First-principles data

bare Ru(0001) facet, reaction InMe3 → InMe2* + Me* (dissociative adsorption), 1.01 nm² simulation cell by RPBE//r²SCAN+rVV10 (remark: not checked against measurements) => overall reaction energy, from the separated reactants to the product -1.19 eV, ΔE$_{rxn}$ from the separated reactants to the product, at the most favourable site found -1.28 eV
surface reaction CH$_2$CH(CH)O(ads) + O(ads) → CH$_2$CH(C)O(ads) + OH(ads) on Mo(111) by r²SCAN+rVV10//rev-vdW-DF2 (remark: not checked against measurements) => Δ$_r$E for separately adsorbed species -0.15 eV